[RPBE on r²SCAN geometries] Na at an Ta site in a-Ru₅₀Ta₅₀, averaged over sites (remark: not checked against measurements; a learned potential made the glass; only 1 site gave a value; sites were chosen for an easy hop of the host's atom): vacancy-mediated migration barrier into an adjacent Ta vacancy = 0.20 eV
[RPBE on r²SCAN geometries] K at an Ta site in a-TaN, averaged over sites (remark: not checked against measurements; a learned potential made the glass; other atoms move most in some hops; some hops don't start from their lowest state; only 1 site gave a value; sites were chosen for an easy hop of the host's atom): vacancy-mediated migration barrier into an adjacent Ta vacancy = 0.03 eV